[r2SCAN-D4//ωB97X-D3(BJ)] the gas-phase ion-pair formation e⁻ + Se(NEtMe)(OH) → Se(NEtMe)⁺ + OH⁻ + e⁻ (remark: not checked against measurements): thermochemical threshold at 0 K = 8.45 eV
[DFT-r2SCAN] Tl3Ca (Pm-3m, No. 221), r2SCAN lattice parameters and atomic positions: resistivity–mean free path product, constant-λ approximation = 10.1 ×10⁻¹⁶ Ω m²
[RPBE] Co substitution for Al at the (101)[010] symmetric tilt GB in CuAl2 (θ phase), solute concentration at the boundary of 1 atom/0.92 nm² (remark: not checked against measurements; a lower structure of the clean boundary exists): Rice-Wang ΔW_sep per solute, no solute migration to a better surface site after cleavage (< 0 embrittling) = 0.71 eV
[RPBE//rev-vdW-DF2] surface-bound IrCl(CO) on IrSi (011) in the b < a < c axis setting, Si-terminated (remark: the same calculation in rev-vdW-DF2 missed its lab check; some starts fell apart, so it may be short-lived): ΔE_f (vs. Ir(s), CH4(g), H2O(g), HCl(g), H2(g)) = 1.01 eV
[PBE0-D3(BJ)//ωB97X-D3(BJ)] the gas-phase dissociative ionization e⁻ + LaCl3(C2H4) → LaCl3 + C2H4⁺ + 2 e⁻ (remark: not checked against measurements): thermochemical threshold at 0 K = 10.88 eV
[PBE0-D3(BJ)] gas-phase reaction ZnMeBr → ZnMe + Br: r(Zn-Br), leaving ligand, reactant geometry = 2.225 Å, total Mayer-Wiberg bond order to the leaving ligand = 0.46, relaxed force constant of the cleaved bond, before cleavage = 208 N/m, q_Bader(LG), reactant (LG = leaving group) = -0.55 e, D_e (frozen fragment geometries) = 419 kJ mol⁻¹
[RPBE at r2SCAN's lattice] beta-Si3N4, hafnium on the silicon site adjacent to boron on the silicon site (Hf_Si–B_Si), charge 0, C1 but nearly Cs symmetry, local vibrational mode: the highest of 3, mostly of atoms other than the defect's B, in a phonon gap (remark: its lab check passed, but had no case like this): harmonic vibrational frequency = 821 1/cm
[r2SCAN + transition-state theory] V_O defect in amorphous In-Ga-Zn oxide, In/Ga/Zn = 10/1/1, 177-atom cell, configuration 6 (remark: a learned potential made the glass; not checked against measurements; corrected for the glass's own relaxation): Arrhenius E_a of defect diffusivity D, charge +2, 100–400 °C = 1.05 eV, Arrhenius pre-exponential of the diffusivity as log10(D_0 in cm²/s), q = +2, T = 100–400 °C = -0.9
[r2SCAN ΔSCF on r2SCAN+rVV10 geometries] clean W(110) surface, O atom (bonded to 3 W of the surface; one of 2 alike) of reacted O2 (split into 2 × O (on W)), surface coverage 0.88 nm⁻² (remark: its lab check passed, but had no case like this; other products may be lower): BE(O 1s) relative to the Fermi edge with single-line experimental calibration = 530.50 eV
[optB88-vdW//rev-vdW-DF2] reaction Ti(C6H6)* → Ti(cyclo[CCHCHCHCHCH])* + H* on Si-terminated C49-TiSi2(021) (axes a < c < b) (remark: this method puts whole depositions too far uphill): reaction energy relative to isolated adsorbed species, without coadsorbate interactions = 0.42 eV
[r2SCAN+rVV10] a shorted capacitor of polar (Pca21) Hf0.5Zr0.5O2 (001) between Ti-ended TiN(111) electrodes, 8 cation planes thick, ordered alloy, rock-salt TiN strained to fit the film, abrupt single-domain model, polarization counted from cubic fluorite, with 1/6 O removed for each outermost cation at its top interface, polarized toward the top interface, at the interface that the polarization points toward (remark: not checked against measurements; the film reconstructed here): out-of-plane separation Δz between the film's outermost cations and the electrode's terminating plane = 2.54 Å, vertical buckling in the electrode's terminating layer at the interface = 0.29 Å, Bader charge summed over the near half of the electrode, per interface area = 5.00 e/nm², average Bader charge of the film's outermost O atoms = -1.44 e, maximum vertical offset Δz of the film's O from its outermost cations (positive toward the electrode) = 1.44 Å
[HSE06+rVV10 on r2SCAN+rVV10 geometries] single Zn atom on freestanding monolayer h-BN with a tetravacancy (one N and its three nearest neighbours missing) (remark: the same calculation in r2SCAN+rVV10 missed its lab check): E_sheet + E_free atom − E_sheet+atom at the most stable site = 3.99 eV, energy at the global minimum site vs. adatom on the pristine sheet = -3.85 eV